Computed values

## FeBi2F8 (010) in C2/m, 7.3 Å film
r2SCAN+rVV10 results
magnetic moment per atom: 0.4 μB/atom

## U2N2Te (101) in I4/mmm, 11.0 Å film
HSE06 results
magnetic moment per atom: 0.8 μB/atom

## Co2Pt, (110)-cut slab, about 7 Å thick ({100} on the underlying cubic axes), with Ni for the outermost Co
AM05 results
magnetic moment per atom: 0.9 μB/atom

## ZrNi8 in I4/mmm
N12 results
magnetic moment per atom: 0.1 μB/atom

## SmNi2B2C (100) in I4/mmm, 7.2 Å film
HSE06 results
magnetic moment per atom: 0.9 μB/atom

## Fe2Pt2PdMn2Ni in C2/m
r2SCAN results
remark: doubtful: it relaxed to a cell whose proportions differ from the given one's by over 8%
magnetic moment per atom: 2.0 μB/atom

## VFe8 in I4/mmm
PBEsol results
remark: doubtful
magnetic moment per atom: 1.8 μB/atom

## Ru2CoCuAl4, (110)-cut slab, about 8 Å thick, with Ag for the outermost Al
r2SCAN results
magnetic moment per atom: 0.4 μB/atom

## Cs2RbMnO4 in Imm2
HSE06 results
magnetic moment per atom: 0.2 μB/atom

## Rb2RuCl4Br2 (100) in I4/mmm, 3.6 Å film
r2SCAN+SOC results
magnetic moment per atom: 0.2 μB/atom

## BaMn2Ge2 in I4/mmm, (100) surface, 4.0 Å film
SOGGA results
magnetic moment per atom: 1.3 μB/atom

## Co2VGe2 in I4/mmm
MS-PBEl results
magnetic moment per atom: 0.5 μB/atom

## CrPS3Te in C2/m, two-dimensional structure, 1 layer
mTASK results
magnetic moment per atom: 0.5 μB/atom

## Fe5Ni7 in C2/m, (100) surface, 5.3 Å film
r2SCAN results
magnetic moment per atom: 1.7 μB/atom

## Sc2V2O7 (010) in C2/m, 13.3 Å film
PBEsol results
magnetic moment per atom: 0.2 μB/atom

## MoWP2O8F2 in P-1
WC results
magnetic moment per atom: 0.2 μB/atom

## Pu2SOF2 in P-4m2
PBEsol+U+SOC results
magnetic moment per atom: 1.5 μB/atom

## BaMoF6 (11-20) in R-3m, 11.2 Å film
HISS results
magnetic moment per atom: 0.2 μB/atom

## CoAu5 in P4/mmm
r2SCAN results
magnetic moment per atom: 0.4 μB/atom

## Co2NiAg (110) in P4mm, 7.3 Å film
r2SCAN results
magnetic moment per atom: 1.1 μB/atom

## KCrSeTe in R3m, (11-20) surface, 5.9 Å film
r2SCAN results
magnetic moment per atom: 0.8 μB/atom

## MnNiGe (001) in Pnma, 10.5 Å film
PBEsol results
magnetic moment per atom: 1.0 μB/atom

## MnCo4Ga5 in P4/mmm, (110) surface, 4.0 Å film
LDA results
magnetic moment per atom: 0.7 μB/atom

## FeBiSbF8 in Cm
revPBE0 results
magnetic moment per atom: 0.4 μB/atom